Simulation summary

HfO2 in Pca21, Ta on Hf's site next to Zr on Hf's site, charge -1, spin 1, about C1 symmetry, nucleus: O with 2 Hf at 2.11 to 2.15 Å, 1 Ta at 2.18 Å and 1 Zr at 2.24 Å, 2.18 Å from the atom with the most spin / PBEsol on HSE06 geometries (remark: the electron may be partly the host's own) / ¹⁷O isotropic hyperfine coupling constant 0.68 MHz / axial component of the ¹⁷O hyperfine tensor, (A∥ − A_iso)/2 2.16 MHz / ¹⁷O NQCC -1.80 MHz / spin-up minus spin-down electron count in the atom's Voronoi cell 0.081 electrons
alpha-quartz SiO2 in P3221, Hf on Si's site next to interstitial O, charge +2, spin 1, about C1 symmetry, nucleus: O with 2 Si at 1.61 to 1.62 Å, 2.57 Å from the atom with the most spin / PBEsol on HSE06 geometries / ¹⁷O isotropic hyperfine coupling constant -2.42 MHz / axial component of the ¹⁷O hyperfine tensor, (A∥ − A_iso)/2 -2.26 MHz / ¹⁷O NQCC -4.98 MHz / spin-up minus spin-down electron count in the atom's Voronoi cell 0.025 electrons
θ-Al2O3, H–vacancy defect pair (H_i–Va_Al), charge 0, spin 1, on the Al site with 4 O at a mean 1.77 Å, about C1 symmetry, nucleus: O with 2 Al at 1.90 Å, with the most spin / DD-PBE0 on HSE06 geometries / ¹⁷O isotropic hyperfine coupling constant -26.0 MHz / axial component of the ¹⁷O hyperfine tensor, (A∥ − A_iso)/2 -67.7 MHz / ¹⁷O NQCC -15.9 MHz / spin-up minus spin-down electron count in the atom's Voronoi cell 0.924 electrons
baddeleyite (ZrO2), Y–F defect pair (Y_Zr–F_O), charge +1, spin 1/2, on the O site with 3 Zr at a mean 2.09 Å, about C1 symmetry, nucleus: O with 2 Zr at 2.16 to 2.18 Å and 1 Y at 2.40 Å, with the most spin / DD-PBE0 on HSE06 geometries / ¹⁷O isotropic hyperfine coupling constant -39.9 MHz / axial component of the ¹⁷O hyperfine tensor, (A∥ − A_iso)/2 -115 MHz / ¹⁷O NQCC -13.9 MHz / spin-up minus spin-down electron count in the atom's Voronoi cell 0.776 electrons
ZrSiO4 in I41/amd, vacancy of O next to a vacancy of O, charge -1, spin 1/2, about C2 symmetry, nucleus: O with 1 Si at 1.62 Å and 2 Zr at 2.12 to 2.32 Å, 2.32 Å from the atom with the most spin, mean of 2 alike / PBEsol on HSE06 geometries (remark: this charge is never the stable one) / ¹⁷O isotropic hyperfine coupling constant -2.91 MHz / axial component of the ¹⁷O hyperfine tensor, (A∥ − A_iso)/2 -1.22 MHz / ¹⁷O NQCC -2.46 MHz / spin-up minus spin-down electron count in the atom's Voronoi cell 0.016 electrons
HfZrO4 in Pc, Al on Zr's site next to W on Hf's site, polar orthorhombic phase, Hf and Zr in alternate (001) planes, charge -3, spin 1, about C1 symmetry, nucleus: O with 1 Hf at 2.03 Å, 1 Zr at 2.08 Å and 1 W at 2.10 Å, 2.1 Å from the atom with the most spin / DD-PBE0 on HSE06 geometries / ¹⁷O isotropic hyperfine coupling constant 2.95 MHz / axial component of the ¹⁷O hyperfine tensor, (A∥ − A_iso)/2 2.35 MHz / spin-up minus spin-down electron count in the atom's Voronoi cell 0.074 electrons
cubic Y2O3, N–Ca defect pair (N_O–Ca_Y), charge +1, spin 1/2, on the Y site with 6 O at a mean 2.28 Å, about C1 symmetry, nucleus: O with 1 N at 1.39 Å, 1 Ca at 2.32 Å and 2 Y at 2.44 to 2.52 Å, 1.39 Å from the atom with the most spin / r2SCAN on HSE06 geometries (remark: in a test radical the isotropic part was over 25% off the all-electron value) / ¹⁷O isotropic hyperfine coupling constant -35.9 MHz / axial component of the ¹⁷O hyperfine tensor, (A∥ − A_iso)/2 -36.6 MHz
B1 MgO, Sn atom occupying a Mg lattice site, charge +1, spin 1/2, about Oh symmetry, nucleus: O with 5 Mg at 2.07 to 2.16 Å and 1 Sn at 2.18 Å, 2.18 Å from the atom with the most spin, mean of 6 alike / DD-PBE0 on HSE06 geometries (remark: this charge is never the stable one) / ¹⁷O isotropic hyperfine coupling constant -122 MHz / axial component of the ¹⁷O hyperfine tensor, (A∥ − A_iso)/2 -14.7 MHz / ¹⁷O NQCC -1.58 MHz / spin-up minus spin-down electron count in the atom's Voronoi cell 0.093 electrons
bixbyite In2O3 in Ia-3, no. 206, Bi atom occupying an In lattice site, charge +1, spin 1/2, on the In site with 6 O at a mean 2.19 Å, about C2 symmetry, nucleus: O with 3 In at 2.17 to 2.26 Å and 1 Bi at 2.23 Å, 2.23 Å from the atom with the most spin, mean of 2 alike / r2SCAN on HSE06 geometries (remark: in a test radical the isotropic part was over 25% off the all-electron value) / ¹⁷O isotropic hyperfine coupling constant -52.3 MHz / axial component of the ¹⁷O hyperfine tensor, (A∥ − A_iso)/2 -16.1 MHz
anatase (TiO2), Y–F defect pair (Y_Ti–F_O), charge +1, spin 1/2, about C2v symmetry, nucleus: O with 3 Ti at 1.92 to 1.99 Å, 2.69 Å from the atom with the most spin, mean of 4 alike / DD-PBE0 on HSE06 geometries (remark: a lower, rearranged state exists) / ¹⁷O isotropic hyperfine coupling constant -9.01 MHz / axial component of the ¹⁷O hyperfine tensor, (A∥ − A_iso)/2 -7.20 MHz / spin-up minus spin-down electron count in the atom's Voronoi cell 0.041 electrons
wurtzite ZnO in P6_3mc, no. 186, Na–Cu defect pair (Na_Zn–Cu_Zn), charge 0, spin 1, about Cs symmetry, nucleus: O with 1 Cu at 1.84 Å, 2 Zn at 1.97 Å and 1 Na at 2.25 Å, 1.84 Å from the atom with the most spin / r2SCAN on HSE06 geometries (remark: in a test radical the isotropic part was over 25% off the all-electron value) / ¹⁷O isotropic hyperfine coupling constant -25.5 MHz / axial component of the ¹⁷O hyperfine tensor, (A∥ − A_iso)/2 -16.7 MHz
monoclinic Ga2O3, Zn–Fe defect pair (Zn_Ga–Fe_Ga), charge +2, spin 3, on the Ga site with 4 O at a mean 1.84 Å and the Ga site with 6 O at a mean 2.00 Å, about C1 symmetry, nucleus: O with 3 Ga at 1.86 to 2.02 Å, 6.53 Å from the atom with the most spin / DD-PBE0 on HSE06 geometries (remark: the ground state is unsure) / ¹⁷O isotropic hyperfine coupling constant -8.52 MHz / axial component of the ¹⁷O hyperfine tensor, (A∥ − A_iso)/2 -6.12 MHz / ¹⁷O NQCC 1.55 MHz / spin-up minus spin-down electron count in the atom's Voronoi cell 0.214 electrons
HfSiO4 in I4_1/amd, no. 141, P–P defect pair (P_Si–P_Si), charge +1, spin 1/2, about C1 symmetry, nucleus: O with 1 P at 1.68 Å and 2 Hf at 2.13 to 2.15 Å, 1.68 Å from the atom with the most spin / DD-PBE0 on HSE06 geometries (remark: this charge is never the stable one) / ¹⁷O isotropic hyperfine coupling constant -151 MHz / axial component of the ¹⁷O hyperfine tensor, (A∥ − A_iso)/2 -27.4 MHz / ¹⁷O NQCC -4.13 MHz / spin-up minus spin-down electron count in the atom's Voronoi cell 0.171 electrons
argutite (GeO2), vanadium atom occupying a Ge lattice site, charge 0, spin 1/2, about D2h symmetry, nucleus: O with 2 Ge at 1.87 to 1.90 Å and 1 V at 1.91 Å, 1.91 Å from the atom with the most spin, mean of 4 alike / PBEsol on HSE06 geometries / ¹⁷O isotropic hyperfine coupling constant 5.71 MHz / axial component of the ¹⁷O hyperfine tensor, (A∥ − A_iso)/2 2.60 MHz / ¹⁷O NQCC 4.60 MHz / spin-up minus spin-down electron count in the atom's Voronoi cell 0.002 electrons